UIr2Si2 (P4/nmm), (100) surface, 4.1 Å film by r²SCAN (remark: not the ground state) → total magnetic moment per atom 0.5 μB/atom
Co3Ga2 (P4/mmm), (110) surface, 7.9 Å film by r²SCAN → total magnetic moment per atom 0.7 μB/atom
Cr1 Li2 Na1 O4 (I-42m) by HISS → total magnetic moment per atom 0.1 μB/atom
Fe1 Pd2 Zn1, (110) film, about 8 Å thick by HSE → total magnetic moment per atom 0.9 μB/atom
Cs1 S2 V1(001) (C2/c), 10.3 Å film by GGA-PBEsol → total magnetic moment per atom 0.4 μB/atom
Mn3 Ni2 (P4/mmm) by HSE → total magnetic moment per atom 2.8 μB/atom
ErTl (Pm-3m), (110) surface, 10.6 Å film by GGA-PBEsol → total magnetic moment per atom 1.2 μB/atom
RbEuS2 (R-3m), (11-20) surface, 6.2 Å film by HISS → total magnetic moment per atom 1.5 μB/atom
Cr1 O4 Pd1 (I4_1md) by DFT-LDA → total magnetic moment per atom 0.3 μB/atom
Mo1 Nb1 S3 Se1 (Cm) by HSE06+D3(BJ) → total magnetic moment per atom 0.1 μB/atom
Fe2 Ni5 Pt2, (100) film, about 12 Å thick (on the ordered crystal's own axes) by DFT-LDA → total magnetic moment per atom 1.1 μB/atom
Cr1 Pd3 (Pm-3m) by r2SCAN-L → total magnetic moment per atom 0.7 μB/atom
Fe1 Ni5 Pt1 (Imm2) by r²SCAN → total magnetic moment per atom 1.0 μB/atom
Ru2CoCuAl4 (P4mm), (110) surface, 6.3 Å film by GGA-PBEsol → total magnetic moment per atom 0.0 μB/atom
LiCrBr4 (P2/m), sheet, 3 layers by TASK → total magnetic moment per atom 0.5 μB/atom
Ag1 Cu2 Ru1(11-20) (P3m1), 4.0 Å film by r²SCAN → total magnetic moment per atom 0.3 μB/atom
PrFeSi (P4/nmm) by PBEsol+SOC → total magnetic moment per atom 0.6 μB/atom
Cu2Ru3O8 (C2/m), (100) surface, 4.7 Å film by r2SCAN+rVV10 (remark: doubtful: the cells may be in different spin or electronic states, so their differences needn't come from the stated change) → total magnetic moment per atom 0.0 μB/atom
Fe2 Ru1 Zr3(101) (P4/mmm), 6.0 Å film by HISS → total magnetic moment per atom 0.5 μB/atom
S4 Sn1 V1 (C2/m) by r2SCAN+D3(BJ) → total magnetic moment per atom 0.2 μB/atom
Co4 Mn1(101) (I4/m), 8.7 Å film by r²SCAN → total magnetic moment per atom 2.2 μB/atom
VPd2 (Immm), (100) surface, 6.7 Å film by r²SCAN (remark: doubtful) → total magnetic moment per atom 0.5 μB/atom
La1 O6 Os1 Ra2(110) (Fm-3m), 12.2 Å film by HSE (remark: not the ground state) → total magnetic moment per atom 0.3 μB/atom
NiVO4 (C2/c), (110) surface, 13.6 Å film by BLYP (remark: doubtful: the run may have ended in a false, metastable or unconverged electronic or spin state) → total magnetic moment per atom 0.2 μB/atom
HfZrMoO6 (Cm) by GGA-PBEsol → total magnetic moment per atom 0.2 μB/atom
CrRu3 (P63/mmc), (0001) surface, 10.6 Å film by GGA-PBEsol → total magnetic moment per atom 0.1 μB/atom
F5 K2 Mo1 O1 (I4mm) by GGA-PBEsol → total magnetic moment per atom 0.1 μB/atom
Co8 Ni4 Pd3 Pt1 (P3m1) by r²SCAN → total magnetic moment per atom 1.2 μB/atom
Co3 Pd1(10-10) (P6_3/mmc), 8.9 Å film by HISS (remark: doubtful: the result may owe much to the strain of another method's geometry) → total magnetic moment per atom 1.6 μB/atom
Co2 Fe3 Pt4(100) (C2/m), 7.9 Å film by BLYP → total magnetic moment per atom 1.5 μB/atom
CeCoSb2 (P4/nmm), (100) surface, 4.3 Å film by r²SCAN → total magnetic moment per atom 0.0 μB/atom
Ca2 Cu1 F8(100) (C2/m), 13.3 Å film by GGA-PBEsol → total magnetic moment per atom 0.1 μB/atom